DFT (r2SCAN) run on SmNbB4 (P6/mmm, No. 191) (remark: 4f moments left out) finished: net magnetic moment = 0.00 μB/atom
DFT (r2SCAN) run on SmMn2 (Cmcm, No. 63) (remark: 4f moments left out) finished: net magnetic moment = 0.00 μB/atom
rev-vdW-DF2 run on LaGeSb (Cmcm, No. 63) finished: net magnetic moment = 0.00 μB/atom
r²SCAN0 run on chalcopyrite CuGaS2 finished: net magnetic moment = 0.00 μB/atom
DFT (r2SCAN) run on Ba3P14 (P21/c) finished: net magnetic moment = 0.00 μB/atom
DFT (r2SCAN) run on ThRh3C (Pm-3m, No. 221) finished: net magnetic moment = 0.00 μB/atom
r²SCAN+rVV10 run on ZnGeBiAs (I212121, No. 24) finished: net magnetic moment = 0.00 μB/atom
r²SCAN+U run on NaV2O4 (C2/c, No. 15) (remark: the magnetic order is undecided) finished: net magnetic moment = 0.43 μB/atom
DFT (r2SCAN) run on Co13Ir2 (P-1) finished: net magnetic moment = 1.75 μB/atom
DFT (r2SCAN) run on Li2Ni3F8 (P4332, No. 212) finished: net magnetic moment = 0.46 μB/atom
DFT (r2SCAN) run on MgAs2 (I4122, No. 98) finished: net magnetic moment = 0.00 μB/atom
hybrid DFT (HSE06) run on Ca4HfN4 (P-1) finished: net magnetic moment = 0.00 μB/atom